We ran r2SCAN+D3(BJ)-ATM on hexagonal ScAuIn (10-10) (space group P6_3/mmc) (8.3 Å thick film) (remark: doubtful: it includes the strain energy of another functional's geometry) and found that its surface energy per unit area is 1.48 J m-2.

We ran DFT-r2SCAN on rhombohedral Pt2NiSi4 (11-20) (space group R-3m) (9.4 Å thick film) and found that its surface energy per unit area is 1.38 J m-2.

When monoclinic ordered Hg0.6Zn0.4Te (100) (space group C2) (15.0 Å thick film) is calculated with DFT-PBEsol, the surface energy per unit area is 0.46 J m-2.

When the (101) surface of IrAuSn4 (space group P4/mmm) (3.8 Å film) is calculated with DFT-PBEsol, the surface energy per unit area is 0.70 J m-2.

We ran r2SCAN+rVV10 on the (001) surface of YScIr (space group Pnma) (12.8 Å film) (remark: doubtful: it includes the strain energy of another functional's geometry) and found that its surface energy per unit area is 1.37 J m-2.

We ran vdW-DF3-opt2 on cubic AuSnBi (110) (space group F-43m) (12.1 Å thick film) (remark: doubtful: it includes the strain energy of another functional's geometry) and found that its surface energy per unit area is 0.57 J m-2.

When cubic Fr2PdBr6 (111) (space group Fm-3m) (12.4 Å thick film) is calculated with BEEF-vdW (remark: doubtful: it includes the strain energy of another functional's geometry), the surface energy per unit area is 0.13 J m-2.

We ran optB86b-vdW on rhombohedral ordered In0.6Al0.4Sb (11-20) (space group R3m) (9.0 Å thick film) (remark: doubtful: it includes the strain energy of another functional's geometry) and found that its surface energy per unit area is 0.54 J m-2.